Simulation summary

We ran r²SCAN + spin-orbit coupling on AuSBr [P2₁/c] and found that its SOC-induced valence-band spin splitting is 0.00 meV, its α (VB spin splitting) is 0.00 eV Å, its magnitude of the conduction-band spin splitting is 0.00 meV and its spin-splitting coefficient αCB is 0.00 eV Å.